Compound	Symmetry	Case	expt.	Method	Remark	Result
Pt3Pd5Ge8	Pm	-	-	r2SCAN meta-GGA	-	electronic DOS in a window of about ±0.4 eV centered on the Fermi energy 0.284 states/eV per atom
Zr10AlGaPb6	P-31m	on the lattice of Zr10AlGaSn6	-	LAK	-	electronic DOS in a window of about ±0.4 eV centered on the Fermi energy 0.537 states/eV per atom
Te	Pm-3m	initialized in Pm-3m symmetry	-	DFT-LDA	-	electronic DOS in a window of about ±0.4 eV centered on the Fermi energy 0.571 states/eV per atom
Sc2Fe17C3	R-3m	under uniaxial strain of -1.2% in the [0001] direction	-	revPBE	-	electronic DOS in a window of about ±0.4 eV centered on the Fermi energy 1.042 states/eV per atom; near-EF spin polarization -6.18 %; largest atomic spin magnetic moment 2.321 Bohr magnetons
TaW2MoSe8	Pmm2	-	-	GFN1-xTB (tight binding)	-	electronic DOS in a window of about ±0.4 eV centered on the Fermi energy 0.377 states/eV per atom; arithmetic mean of the Voigt and Reuss shear moduli 32.15 GPa; Young's modulus E in the Hill approximation 80.42 GPa; Poisson's ratio from the Hill-averaged bulk and shear moduli 0.251
VReS2Te2	Pm	at the lattice parameters of MoReS2Te2	-	DFT (PBEsol)	-	electronic DOS in a window of about ±0.4 eV centered on the Fermi energy 0.553 states/eV per atom
ordered Sn1.5Ge0.5C	Cmc21	-	-	TPSS	-	electronic DOS in a window of about ±0.4 eV centered on the Fermi energy 0.273 states/eV per atom
TiPt3SSe7	Pm	at 2 GPa	-	DFT-LDA	-	electronic DOS in a window of about ±0.4 eV centered on the Fermi energy 0.264 states/eV per atom
Pd3NiSi8	Pmmm	at the lattice parameters of Co3NiSi8	-	r2SCAN meta-GGA	doubtful: the average over energy may be far from the value at the Fermi level itself, and can even change the other way	electronic DOS in a window of about ±0.4 eV centered on the Fermi energy 0.235 states/eV per atom
La2Ni8AlGa	P-6m2	-	-	r2SCAN meta-GGA	doubtful: the average over energy may be far from the value at the Fermi level itself, and can even change the other way	electronic DOS in a window of about ±0.4 eV centered on the Fermi energy 0.663 states/eV per atom
ZrNi4As2	P42/mnm	under biaxial strain of -1% in the (001) plane	-	DFT (PBEsol)	-	electronic DOS in a window of about ±0.4 eV centered on the Fermi energy 0.704 states/eV per atom; E_strain 2.189 meV per atom; mean biaxial stress (tension positive) -2.718 GPa
Ti3Ta3C4N2	P4mm	strained +2.4% in shear between [110] and [001]	-	DFT (PBEsol)	-	electronic DOS in a window of about ±0.4 eV centered on the Fermi energy 0.358 states/eV per atom
Zr8Mo4CN3	P-3m1	-	-	DFT (PBEsol)	-	electronic DOS in a window of about ±0.4 eV centered on the Fermi energy 0.932 states/eV per atom
ZrWN2	P-6	-	-	DFT (PBE)	-	electronic DOS in a window of about ±0.4 eV centered on the Fermi energy 0.165 states/eV per atom
Mo3ReS4Se4	Pm	+2.4% biaxial strain in (001), no Poisson relaxation	-	r²SCAN+D3(BJ)	-	electronic DOS in a window of about ±0.4 eV centered on the Fermi energy 0.260 states/eV per atom; E_strain 12.11 meV per atom; mean biaxial stress (tension positive) 4.160 GPa
NbTi3O8	Immm	-	-	DFT (PBEsol)	doubtful	electronic DOS in a window of about ±0.4 eV centered on the Fermi energy 0.356 states/eV per atom
WTi3O8	C2/m	under biaxial strain of -1% in the (001) plane	-	DFT-LDA	-	electronic DOS in a window of about ±0.4 eV centered on the Fermi energy 0.490 states/eV per atom; largest atomic spin magnetic moment 0.000 Bohr magnetons
NiAs-type CrSb	-	antiferromagnetic order between adjacent (10-10) planes	CrSb (B8_1 (NiAs type), P63/mmc): ordered moment = 2.7 μB (for Cr, given as 2S, below Neel point, neutron diffraction)	SCAN	-	electronic DOS in a window of about ±0.4 eV centered on the Fermi energy 0.436 states/eV per atom; largest atomic spin magnetic moment 3.272 Bohr magnetons
FeCo6Pt7	P4/mmm	pressurized to 10 GPa	-	optB88-vdW	-	electronic DOS in a window of about ±0.4 eV centered on the Fermi energy 1.169 states/eV per atom; near-EF spin polarization -53.42 %; largest atomic spin magnetic moment 2.836 Bohr magnetons
W3TaGeSi7	Cm	-	-	WC	-	electronic DOS in a window of about ±0.4 eV centered on the Fermi energy 0.216 states/eV per atom
delta-MoN	P63mc	-	-	DFT-LDA	-	electronic DOS in a window of about ±0.4 eV centered on the Fermi energy 0.410 states/eV per atom
Hf3Ni2Si3	Cmcm	under biaxial strain of +0.8% in the (010) plane	-	r2SCAN meta-GGA	-	electronic DOS in a window of about ±0.4 eV centered on the Fermi energy 0.477 states/eV per atom; E_strain 1.670 meV per atom; mean biaxial stress (tension positive) 2.268 GPa
HfWO4	Pc	under uniaxial strain of +1% in the [001] direction	-	DFT (PBE)	-	electronic DOS in a window of about ±0.4 eV centered on the Fermi energy 0.358 states/eV per atom; E_strain 0.826 meV per atom; applied uniaxial stress (σ > 0 for tension) 2.334 GPa
NbMo3S4Se4	P3m1	-	-	GFN1-xTB (tight binding)	-	electronic DOS in a window of about ±0.4 eV centered on the Fermi energy 0.255 states/eV per atom; arithmetic mean of the Voigt and Reuss shear moduli 21.19 GPa; Young's modulus E in the Hill approximation 55.79 GPa; single-crystal elastic constant C11 133.9 GPa; single-crystal elastic constant C12 31.47 GPa; single-crystal elastic constant C13 11.22 GPa